## WO2 in #225, at 10 GPa
WC results
density of states within about 0.2 eV of the Fermi level: 1.385 states/eV per atom
mean Fermi velocity: 2.157 10⁵ m/s

## Rh4Ni in #87, at 5 GPa
DFT-HSE06 results
density of states within about 0.2 eV of the Fermi level: 0.982 states/eV per atom

## HfZrW2Ge2 in #107, lattice parameters set to HfZrV2Ge2 values
DFT-PBEsol results
density of states within about 0.2 eV of the Fermi level: 0.409 states/eV per atom

## Hf2AuB2 in #65
DFT (LDA) results
density of states within about 0.2 eV of the Fermi level: 0.412 states/eV per atom